DFT results

Crystal & System & Theory & Remark & Result \\
\hline
solid Bi(Me)3 & crystal of discrete molecules packed in P$\bar{1}$, 2 f.u. in the primitive cell & rev-vdW-DF2 & this method missed its lab check on differences between like compounds; melting and decomposition are ignored; this method overstates metal-organics' vapor pressures, on average over tenfold; this functional's sublimation energies depend on the pseudopotentials & decadic logarithm of the saturation pressure p$_{sat}$ in Pa at -125 °C -2.2; decadic logarithm of the saturation pressure p$_{sat}$ in Pa at -75 °C 1.9; decadic logarithm of the saturation pressure p$_{sat}$ in Pa at -25 °C 4.3; decadic logarithm of the saturation pressure p$_{sat}$ in Pa at 25 °C 5.8; solid–vapour equilibrium temperature at 1 Torr 202 K \\
solid In2(C6H12NO)2(Me)4 (C6H12NO has SMILES CC([O-])=NC(C)(C)C) & molecular crystal, space group P-1, hypothetical packing copied from the Al analogue & r²SCAN-D4//rev-vdW-DF2 & the same calculation in rev-vdW-DF2 missed its lab check on differences between like compounds; melting and decomposition are ignored; this method overstates metal-organics' vapor pressures, on average over tenfold & decadic logarithm of the saturation pressure p$_{sat}$ in Pa at 25 °C 0.4; decadic logarithm of the saturation pressure p$_{sat}$ in Pa at 75 °C 3.0; decadic logarithm of the saturation pressure p$_{sat}$ in Pa at 125 °C 4.9; solid–vapour equilibrium temperature at 1 Torr 330 K \\
solid Mo(C4H6F3O)4O (C4H6F3O has SMILES CC(C)([O-])C(F)(F)F) & molecular crystal, space group P-1, hypothetical packing copied from the W analogue & PBE0-D4//rev-vdW-DF2 & the same calculation in rev-vdW-DF2 missed its lab check on differences between like compounds; melting and decomposition are ignored; this method overstates metal-organics' vapor pressures, on average over tenfold; a very soft mode may overstate the entropy and pressure & decadic logarithm of the saturation pressure p$_{sat}$ in Pa at 25 °C 1.0; decadic logarithm of the saturation pressure p$_{sat}$ in Pa at 75 °C 3.3; decadic logarithm of the saturation pressure p$_{sat}$ in Pa at 125 °C 5.1; decadic logarithm of the saturation pressure p$_{sat}$ in Pa at 175 °C 6.5; solid–vapour equilibrium temperature at 1 Torr 321 K \\
solid Al2(C7H13N2)2(Me)4 (C7H13N2 has SMILES CC(C)[N-]C1=NCCC1) & molecular crystal, space group P21/c, 2 formula units per primitive cell & r²SCAN+rVV10//rev-vdW-DF2 & the same calculation in rev-vdW-DF2 missed its lab check on differences between like compounds; melting and decomposition are ignored & decadic logarithm of the saturation pressure p$_{sat}$ in Pa at 25 °C -3.5; decadic logarithm of the saturation pressure p$_{sat}$ in Pa at 50 °C -1.8; decadic logarithm of the saturation pressure p$_{sat}$ in Pa at 100 °C 0.9; decadic logarithm of the saturation pressure p$_{sat}$ in Pa at 150 °C 3.0; solid–vapour equilibrium temperature at 1 Torr 401 K \\
solid Mo(C5H12N2S)(CO)5 (C5H12N2S has SMILES CN(C)C(=S)N(C)C) & crystal of discrete molecules packed in P21/c, 4 f.u. in the primitive cell & r²SCAN+rVV10//rev-vdW-DF2 & the same calculation in rev-vdW-DF2 missed its lab check on differences between like compounds; melting and decomposition are ignored & decadic logarithm of the saturation pressure p$_{sat}$ in Pa at 25 °C -5.1; decadic logarithm of the saturation pressure p$_{sat}$ in Pa at 75 °C -1.8; decadic logarithm of the saturation pressure p$_{sat}$ in Pa at 125 °C 0.8; decadic logarithm of the saturation pressure p$_{sat}$ in Pa at 175 °C 2.7; solid–vapour equilibrium temperature at 1 Torr 432 K \\
Mn(SiCl$_{3}$)(CO)$_{5}$(s) & crystal of discrete molecules packed in P21/c, 8 f.u. in the primitive cell & r²SCAN-D4//rev-vdW-DF2 & the same calculation in rev-vdW-DF2 missed its lab check on differences between like compounds; melting and decomposition are ignored; this method overstates metal-organics' vapor pressures, on average over tenfold; a very soft mode may overstate the entropy and pressure & decadic logarithm of the saturation pressure p$_{sat}$ in Pa at -25 °C -1.0; decadic logarithm of the saturation pressure p$_{sat}$ in Pa at 25 °C 1.9; decadic logarithm of the saturation pressure p$_{sat}$ in Pa at 75 °C 3.9; solid–vapour equilibrium temperature at 1 Torr 303 K \\
GeCl$_{4}$(s) & crystal of discrete molecules packed in P21/c, 4 f.u. in the primitive cell & r²SCAN+rVV10//rev-vdW-DF2 & the same calculation in rev-vdW-DF2 missed its lab check on differences between like compounds; melting and decomposition are ignored & decadic logarithm of the saturation pressure p$_{sat}$ in Pa at -100 °C -1.2; decadic logarithm of the saturation pressure p$_{sat}$ in Pa at -50 °C 2.1; decadic logarithm of the saturation pressure p$_{sat}$ in Pa at 0 °C 4.1; decadic logarithm of the saturation pressure p$_{sat}$ in Pa at 25 °C 4.8; solid–vapour equilibrium temperature at 1 Torr 224 K \\
solid Bi(OtBu)3 & molecular crystal, space group P63, 6 formula units per primitive cell & rev-vdW-DF2 & this method missed its lab check on differences between like compounds; melting and decomposition are ignored; this method overstates metal-organics' vapor pressures, on average over tenfold; this functional's sublimation energies depend on the pseudopotentials & decadic logarithm of the saturation pressure p$_{sat}$ in Pa at 25 °C -2.5; decadic logarithm of the saturation pressure p$_{sat}$ in Pa at 75 °C 0.4; decadic logarithm of the saturation pressure p$_{sat}$ in Pa at 125 °C 2.6; decadic logarithm of the saturation pressure p$_{sat}$ in Pa at 175 °C 4.2; solid–vapour equilibrium temperature at 1 Torr 386 K \\
solid Ga2(C2H7N2)2(Me)4 (C2H7N2 has SMILES CN(C)[NH-]) & molecular crystal, sp. gr. P$\bar{1}$, Z(primitive) = 1 & PBE0-D4//rev-vdW-DF2 & the same calculation in rev-vdW-DF2 missed its lab check on differences between like compounds; melting and decomposition are ignored; this method overstates metal-organics' vapor pressures, on average over tenfold & decadic logarithm of the saturation pressure p$_{sat}$ in Pa at 25 °C 1.1; decadic logarithm of the saturation pressure p$_{sat}$ in Pa at 75 °C 3.3; decadic logarithm of the saturation pressure p$_{sat}$ in Pa at 125 °C 5.0; solid–vapour equilibrium temperature at 1 Torr 319 K \\
solid SbCl5 & molecular crystal, space group C2221 & r²SCAN+rVV10//rev-vdW-DF2 & the same calculation in rev-vdW-DF2 missed its lab check on differences between like compounds; melting and decomposition are ignored & decadic logarithm of the saturation pressure p$_{sat}$ in Pa at -50 °C -0.5; decadic logarithm of the saturation pressure p$_{sat}$ in Pa at 0 °C 1.9; decadic logarithm of the saturation pressure p$_{sat}$ in Pa at 25 °C 2.8; decadic logarithm of the saturation pressure p$_{sat}$ in Pa at 50 °C 3.6; solid–vapour equilibrium temperature at 1 Torr 278 K \\
solid C3H12BN (SMILES [BH3-][N+](C)(C)C) & molecular crystal, sp. gr. R3m, Z(primitive) = 1 & r²SCAN+rVV10//rev-vdW-DF2 & the same calculation in rev-vdW-DF2 missed its lab check on differences between like compounds; melting and decomposition are ignored & decadic logarithm of the saturation pressure p$_{sat}$ in Pa at 0 °C 0.4; decadic logarithm of the saturation pressure p$_{sat}$ in Pa at 25 °C 1.5; decadic logarithm of the saturation pressure p$_{sat}$ in Pa at 50 °C 2.4; decadic logarithm of the saturation pressure p$_{sat}$ in Pa at 100 °C 3.9; solid–vapour equilibrium temperature at 1 Torr 315 K \\
solid Nb(C9H20N3)(NMe2)4 (C9H20N3 has SMILES CCN=C([N-]C(C)(C)C)N(C)C) & molecular crystal, space group P21/c, Z = 4 in the primitive cell, hypothetical structure based on the Ta analogue & r²SCAN-D4//rev-vdW-DF2 & the same calculation in rev-vdW-DF2 missed its lab check on differences between like compounds; melting and decomposition are ignored; this method overstates metal-organics' vapor pressures, on average over tenfold & decadic logarithm of the saturation pressure p$_{sat}$ in Pa at 25 °C -2.0; decadic logarithm of the saturation pressure p$_{sat}$ in Pa at 125 °C 2.7; decadic logarithm of the saturation pressure p$_{sat}$ in Pa at 175 °C 4.2; decadic logarithm of the saturation pressure p$_{sat}$ in Pa at 225 °C 5.4; solid–vapour equilibrium temperature at 1 Torr 383 K \\
solid Sn(dmae)2 & molecular crystal, space group Aea2, 2 formula units per primitive cell & r²SCAN-D4//rev-vdW-DF2 & the same calculation in rev-vdW-DF2 missed its lab check on differences between like compounds; melting and decomposition are ignored; this method overstates metal-organics' vapor pressures, on average over tenfold & decadic logarithm of the saturation pressure p$_{sat}$ in Pa at 25 °C 0.0; decadic logarithm of the saturation pressure p$_{sat}$ in Pa at 50 °C 1.2; decadic logarithm of the saturation pressure p$_{sat}$ in Pa at 100 °C 3.0; decadic logarithm of the saturation pressure p$_{sat}$ in Pa at 150 °C 4.4; solid–vapour equilibrium temperature at 1 Torr 347 K \\
solid C12H28GeO4 (SMILES CC(C)[O][Ge]([O]C(C)C)([O]C(C)C)[O]C(C)C) & molecular crystal, space group I41/a, 2 formula units per primitive cell & rev-vdW-DF2 & this method missed its lab check on differences between like compounds; melting and decomposition are ignored; this functional's sublimation energies depend on the pseudopotentials & decadic logarithm of the saturation pressure p$_{sat}$ in Pa at 0 °C -1.0; decadic logarithm of the saturation pressure p$_{sat}$ in Pa at 25 °C 0.6; decadic logarithm of the saturation pressure p$_{sat}$ in Pa at 50 °C 2.0; decadic logarithm of the saturation pressure p$_{sat}$ in Pa at 100 °C 4.2; solid–vapour equilibrium temperature at 1 Torr 325 K \\
solid In2(tmeda)(Me)6 & molecular crystal, space group P21/c, Z = 2 in the primitive cell, hypothetical structure based on the Ga analogue & rev-vdW-DF2 & this method missed its lab check on differences between like compounds; melting and decomposition are ignored; this method overstates metal-organics' vapor pressures, on average over tenfold; the real compound may be bridged, and far less volatile; a very soft mode may overstate the entropy and pressure; this functional's sublimation energies depend on the pseudopotentials & decadic logarithm of the saturation pressure p$_{sat}$ in Pa at 25 °C -1.0; decadic logarithm of the saturation pressure p$_{sat}$ in Pa at 75 °C 1.8; decadic logarithm of the saturation pressure p$_{sat}$ in Pa at 125 °C 4.0; solid–vapour equilibrium temperature at 1 Torr 354 K \\
solid Si3NH9 (SMILES [SiH3]N([SiH3])[SiH3]) & crystal of discrete molecules packed in P$\bar{1}$, 2 f.u. in the primitive cell & PBE0-D4//rev-vdW-DF2 & the same calculation in rev-vdW-DF2 missed its lab check on differences between like compounds; melting and decomposition are ignored & decadic logarithm of the saturation pressure p$_{sat}$ in Pa at -100 °C -2.2; decadic logarithm of the saturation pressure p$_{sat}$ in Pa at -50 °C 1.7; decadic logarithm of the saturation pressure p$_{sat}$ in Pa at 0 °C 4.1; decadic logarithm of the saturation pressure p$_{sat}$ in Pa at 25 °C 5.0; solid–vapour equilibrium temperature at 1 Torr 231 K \\
solid Ti2(OiPr)6Cl2 & molecular solid, space group P43212, 4 formula units in the primitive cell & rev-vdW-DF2 & this method missed its lab check on differences between like compounds; melting and decomposition are ignored; this method overstates metal-organics' vapor pressures, on average over tenfold; a very soft mode may overstate the entropy and pressure; this functional's sublimation energies depend on the pseudopotentials & decadic logarithm of the saturation pressure p$_{sat}$ in Pa at 0 °C -1.5; decadic logarithm of the saturation pressure p$_{sat}$ in Pa at 25 °C 0.3; decadic logarithm of the saturation pressure p$_{sat}$ in Pa at 50 °C 1.8; decadic logarithm of the saturation pressure p$_{sat}$ in Pa at 100 °C 4.1; solid–vapour equilibrium temperature at 1 Torr 330 K \\
solid Al2(C12H18N2O2)(Me)4 (C12H18N2O2 has SMILES CC([O-])=CC(C)=NCCN=C(C)C=C(C)[O-]) & molecular crystal, sp. gr. P$\bar{1}$, Z(primitive) = 1 & r²SCAN+rVV10//rev-vdW-DF2 & the same calculation in rev-vdW-DF2 missed its lab check on differences between like compounds; melting and decomposition are ignored; a very soft mode may overstate the entropy and pressure & decadic logarithm of the saturation pressure p$_{sat}$ in Pa at 25 °C -8.4; decadic logarithm of the saturation pressure p$_{sat}$ in Pa at 125 °C -1.2; decadic logarithm of the saturation pressure p$_{sat}$ in Pa at 175 °C 1.1; decadic logarithm of the saturation pressure p$_{sat}$ in Pa at 225 °C 3.0; solid–vapour equilibrium temperature at 1 Torr 473 K \\
solid Al(C7H9N)Cl3 (C7H9N has SMILES Cc1cncc(C)c1) & molecular crystal, space group P$\bar{1}$, Z = 2 in the primitive cell, hypothetical structure based on the Ga analogue & r²SCAN+rVV10//rev-vdW-DF2 & the same calculation in rev-vdW-DF2 missed its lab check on differences between like compounds; melting and decomposition are ignored; a very soft mode may overstate the entropy and pressure & decadic logarithm of the saturation pressure p$_{sat}$ in Pa at 25 °C -4.0; decadic logarithm of the saturation pressure p$_{sat}$ in Pa at 100 °C 0.2; decadic logarithm of the saturation pressure p$_{sat}$ in Pa at 150 °C 2.1; decadic logarithm of the saturation pressure p$_{sat}$ in Pa at 200 °C 3.6; solid–vapour equilibrium temperature at 1 Torr 424 K \\
Mo$_{2}$O$_{2}$Cl$_{8}$(s) & molecular crystal, sp. gr. P$\bar{1}$, Z(primitive) = 1 & rev-vdW-DF2 & this method missed its lab check on differences between like compounds; melting and decomposition are ignored; this functional's sublimation energies depend on the pseudopotentials & decadic logarithm of the saturation pressure p$_{sat}$ in Pa at -25 °C -0.1; decadic logarithm of the saturation pressure p$_{sat}$ in Pa at 25 °C 2.4; decadic logarithm of the saturation pressure p$_{sat}$ in Pa at 75 °C 4.2; solid–vapour equilibrium temperature at 1 Torr 292 K \\
solid Mo(C6H6)(CO)3 & molecular crystal, space group P21/m, 2 formula units per primitive cell & r²SCAN-D4//rev-vdW-DF2 & the same calculation in rev-vdW-DF2 missed its lab check on differences between like compounds; melting and decomposition are ignored; this method overstates metal-organics' vapor pressures, on average over tenfold; a very soft mode may overstate the entropy and pressure & decadic logarithm of the saturation pressure p$_{sat}$ in Pa at 25 °C -2.2; decadic logarithm of the saturation pressure p$_{sat}$ in Pa at 75 °C 0.3; decadic logarithm of the saturation pressure p$_{sat}$ in Pa at 125 °C 2.2; decadic logarithm of the saturation pressure p$_{sat}$ in Pa at 175 °C 3.6; solid–vapour equilibrium temperature at 1 Torr 396 K \\
solid Yb(C5H5)3 & molecular crystal, space group P212121, 4 formula units per primitive cell & r²SCAN-D4//rev-vdW-DF2 & the same calculation in rev-vdW-DF2 missed its lab check on differences between like compounds; melting and decomposition are ignored; this method overstates metal-organics' vapor pressures, on average over tenfold & decadic logarithm of the saturation pressure p$_{sat}$ in Pa at 25 °C -2.3; decadic logarithm of the saturation pressure p$_{sat}$ in Pa at 125 °C 2.1; decadic logarithm of the saturation pressure p$_{sat}$ in Pa at 175 °C 3.6; decadic logarithm of the saturation pressure p$_{sat}$ in Pa at 225 °C 4.8; solid–vapour equilibrium temperature at 1 Torr 398 K \\